Simulation summary

compound & system & method & remark & result \\
\hline
2×1 reconstruction of the clean Si(001) surface & reaction Si3H8(g) → Si3H7* + H* (dissociative adsorption) at neighbouring atoms of two dimers in one row (bare Si and bare Si), 2.36 nm² cell & rev-vdW-DF2//r2SCAN+rVV10 & r2SCAN+rVV10 missed its lab check on barriers; other bonds change too & energy barrier of the reverse step 3.00 eV \\
SiO$_{2}$ (amorphous, F coverage 4.1 nm⁻²) & etch step (*O)SiF3 + ClF3(g) → *OClF2 + SiF4(g) (ClF3 breaking the last Si-O back bond; once the site has reacted with 1 HF), at the Si that starts bonded to F at 1.56, F at 1.57, F at 1.57 and O at 1.61 Å, whose 1.61 Å bond breaks, 1.45 nm² cell & RPBE//r2SCAN+rVV10 & r2SCAN+rVV10 missed its lab check on barriers; a lower path may exist; one patch of a glass that a learned potential made; one site of one small amorphous model; other bonds change too; the surface is metastable, as it has a lower form & activation energy of the reverse reaction starting from the adsorbed products 0.88 eV \\